Calculations on tetragonal MgZnHg2Te4 (I-42m, no. 121) with PET-MAD-S 1.6+D3(BJ) (machine-learned potential) yield an energy of formation of -0.50 eV/atom.
With SG4, we obtain for orthorhombic Ba2ZnSbBi (Cmc2_1, no. 36) (remark: doubtful: it includes the strain energy of another functional's geometry) an energy of formation of -0.75 eV/atom.
Calculations on Ti4FeC2N3 (R3m) with r2SCAN meta-GGA yield an energy of formation of -1.20 eV/atom.
Calculations on L12 Cu3Ag (Pm-3m) with r2SCAN meta-GGA yield an energy of formation of 0.09 eV/atom.